Calculations on intermetallic Fe2PtPdNi4 (space group P4/mmm, no. 123) with r2SCAN yield a lowest q = 0 optical phonon frequency ν_opt (minus sign if imaginary) of 111.8 cm^-1. Calculations on intermetallic Nb4Mo2Co7 (space group R3m, no. 160) with MACE-MPA-0 (machine-learned potential) yield a lowest q = 0 optical phonon frequency ν_opt (minus sign if imaginary) of 75.91 cm^-1. Calculations on Sc2Al3P3S3 (space group Pmm2) with PET-OMat-S (machine-learned potential) yield a lowest q = 0 optical phonon frequency ν_opt (minus sign if imaginary) of 15.42 cm^-1. With PET-OMat-S (machine-learned potential), we obtain for MgGeBi2 (space group P4/mmm, no. 123) a lowest q = 0 optical phonon frequency ν_opt (minus sign if imaginary) of -30.67 cm^-1. Calculations on P2OS2 (space group C2/m, no. 12) with MACE-MPA-0+D3(BJ) (machine-learned potential) yield a lowest q = 0 optical phonon frequency ν_opt (minus sign if imaginary) of -443.5 cm^-1. With HSE06+D3(BJ), we obtain for C4H3BrN2 (space group P21/c) (at 2 GPa) a lowest q = 0 optical phonon frequency ν_opt (minus sign if imaginary) of 29.78 cm^-1. Calculations on C29H23OP (space group Cc, no. 9) (under 1 GPa pressure) with rVV10 yield a lowest q = 0 optical phonon frequency ν_opt (minus sign if imaginary) of 33.85 cm^-1. Calculations on indium aluminum zinc oxide (InAlZnO4) (space group R3m, no. 160) with PBEsol yield a lowest q = 0 optical phonon frequency ν_opt (minus sign if imaginary) of 93.17 cm^-1, a ⟨ε∞⟩ of 4.094 and a polarization-averaged long-wavelength refractive index of 2.023. With PBEsol+D3(BJ)-ATM, we obtain for ZrB12 (zirconium dodecaboride) (space group Fm-3m, no. 225) a lowest q = 0 optical phonon frequency ν_opt (minus sign if imaginary) of 182.4 cm^-1. Calculations on Hg2PoTe (space group P4/mmm, no. 123) (under uniaxial strain of +1% in the [110] direction) with PET-MAD-S 1.6 (machine-learned potential) yield a lowest q = 0 optical phonon frequency ν_opt (minus sign if imaginary) of 24.94 cm^-1. Calculations on vanadium molybdenum fluoride (VMoF6) (space group R-3, no. 148) with PET-OMat-S (machine-learned potential) yield a lowest q = 0 optical phonon frequency ν_opt (minus sign if imaginary) of 101.1 cm^-1. With PBEsol, we obtain for TaSbO5 (space group Pmc21, no. 26) a lowest q = 0 optical phonon frequency ν_opt (minus sign if imaginary) of 19.01 cm^-1. Calculations on cesium rubidium gadolinium oxide (CsRb3Gd4O8) (space group R-3m, no. 166) with HSE06 yield a lowest q = 0 optical phonon frequency ν_opt (minus sign if imaginary) of 57.53 cm^-1. Calculations on hcp copper with BLYP yield a lowest q = 0 optical phonon frequency ν_opt (minus sign if imaginary) of 89.65 cm^-1. Calculations on Zr3Pt4Sb4 (space group I-42m) with r²SCAN+D3(BJ) yield a lowest q = 0 optical phonon frequency ν_opt (minus sign if imaginary) of 92.35 cm^-1, a ⟨ε∞⟩ of 15.59 and a polarization-averaged long-wavelength refractive index of 3.948. With MACE-MPA-0+D3(BJ) (machine-learned potential), we obtain for Li3SbO4 (space group C2/m) a lowest q = 0 optical phonon frequency ν_opt (minus sign if imaginary) of 201.3 cm^-1. Calculations on K5CuO2Te (space group P4/mmm, no. 123) with PBEsol yield a lowest q = 0 optical phonon frequency ν_opt (minus sign if imaginary) of 69.12 cm^-1. With PET-OMAD-S (machine-learned potential), we obtain for Sr2PtAuIn12 (space group I4/mmm) a lowest q = 0 optical phonon frequency ν_opt (minus sign if imaginary) of 28.80 cm^-1. Calculations on intermetallic LiMgCoPb (space group F-43m, no. 216) with MACE-MPA-0 (machine-learned potential) yield a lowest q = 0 optical phonon frequency ν_opt (minus sign if imaginary) of 112.8 cm^-1. Calculations on intermetallic PtZn2Al (space group P63/mmc, no. 194) with PET-OMat-S (machine-learned potential) yield a lowest q = 0 optical phonon frequency ν_opt (minus sign if imaginary) of 48.71 cm^-1. Calculations on tantalum cobalt nickel silicide (Ta4CoNi3Si4) (space group Pmm2, no. 25) with PBEsol yield a lowest q = 0 optical phonon frequency ν_opt (minus sign if imaginary) of 45.19 cm^-1. With MACE-MPA-0 (machine-learned potential), we obtain for vanadium molybdenum germanide (VMo5Ge2) (space group P-4m2, no. 115) a lowest q = 0 optical phonon frequency ν_opt (minus sign if imaginary) of 113.4 cm^-1. With PET-OMAD-S (machine-learned potential), we obtain for yttrium aluminum arsenide (Y4AlAs5) (space group I4/m, no. 87) a lowest q = 0 optical phonon frequency ν_opt (minus sign if imaginary) of -90.04 cm^-1. Calculations on CaZn2Bi2 (space group P-3m1) with PET-OMAD-S (machine-learned potential) yield a lowest q = 0 optical phonon frequency ν_opt (minus sign if imaginary) of 28.56 cm^-1. With HSE06, we obtain for intermetallic Sc4AuAg2Al (space group R-3m, no. 166) a lowest q = 0 optical phonon frequency ν_opt (minus sign if imaginary) of 44.76 cm^-1. With PET-OMAD-S+D3(BJ) (machine-learned potential), we obtain for C4H3Cl2NS (space group P21/c, no. 14) a lowest q = 0 optical phonon frequency ν_opt (minus sign if imaginary) of 28.74 cm^-1. Calculations on lithium barium silver arsenide (LiBa2AgAs2) (space group P-6m2, no. 187) with PET-OMAD-S (machine-learned potential) yield a lowest q = 0 optical phonon frequency ν_opt (minus sign if imaginary) of 64.97 cm^-1. Calculations on magnesium copper mercury oxide (Mg2CuHg3O6) (space group C2/m, no. 12) with r2SCAN yield a lowest q = 0 optical phonon frequency ν_opt (minus sign if imaginary) of -38.48 cm^-1. With SevenNet-l3i5 (machine-learned potential), we obtain for barium osmium fluoride (BaOsF6) (space group R-3m, no. 166) a lowest q = 0 optical phonon frequency ν_opt (minus sign if imaginary) of -35.08 cm^-1. With PBEsol, we obtain for intermetallic PtMn7 (space group P-6m2, no. 187) a lowest q = 0 optical phonon frequency ν_opt (minus sign if imaginary) of 110.9 cm^-1. With MACE-MPA-0 (machine-learned potential), we obtain for barium platinum antimonide (BaPt2Sb2) (space group I4/mmm, no. 139) a lowest q = 0 optical phonon frequency ν_opt (minus sign if imaginary) of -71.93 cm^-1. With PET-OMat-S (machine-learned potential), we obtain for CoPt2PdSi4 (space group Pm) a lowest q = 0 optical phonon frequency ν_opt (minus sign if imaginary) of 58.66 cm^-1.